At the r2SCAN+rVV10 level, a freestanding (111)-oriented HfO2 thin film 2 cation layers thick, cut from the ferroelectric orthorhombic Pca2_1 phase (polar axis along c, 4 H2O adsorbed on each surface per 45 Å² cell) (remark: not checked against measurements) shows a layer-averaged cation Bader charge (cation layer 1, numbered from the positive face of the polarisation) of 2.66 e and a layer-averaged cation Bader charge (cation layer 2, numbered from the positive face of the polarisation) of 2.67 e.
At the r2SCAN+rVV10 level, a free-standing (001) film of 6 cation layers cut from polar orthorhombic (Pca21) ZrO2 (polar axis c, in-plane lattice relaxed, with areas as cut, with 1 × (OH⁻ added on the positive face and H⁺ added on the negative face) per 27 Å² cell) (remark: not checked against measurements) shows a layer-averaged cation Bader charge (cation layer 1, numbered from the positive face of the polarisation) of 2.64 e, a layer-averaged cation Bader charge (cation layer 2, numbered from the positive face of the polarisation) of 2.68 e, a layer-averaged cation Bader charge (cation layer 3, numbered from the positive face of the polarisation) of 2.68 e, a layer-averaged cation Bader charge (cation layer 4, numbered from the positive face of the polarisation) of 2.68 e, a layer-averaged cation Bader charge (cation layer 5, numbered from the positive face of the polarisation) of 2.68 e and a layer-averaged cation Bader charge (cation layer 6, numbered from the positive face of the polarisation) of 2.63 e.
According to r2SCAN+rVV10, a free-standing (-101) film of 8 cation layers cut from monoclinic (P21/c) Hf0.5Zr0.5O2 (Hf and Zr in alternate planes, with 1 HCl taken up on each face per 35 Å² cell) (remark: not checked against measurements) has a layer-averaged cation Bader charge (cation layer 1 from the surface, mean of top and bottom) of 2.63 e, a layer-averaged cation Bader charge (cation layer 2 from the surface, mean of top and bottom) of 2.67 e, a layer-averaged cation Bader charge (cation layer 3 from the surface, mean of top and bottom) of 2.66 e and a layer-averaged cation Bader charge (cation layer 4 from the surface, mean of top and bottom) of 2.66 e.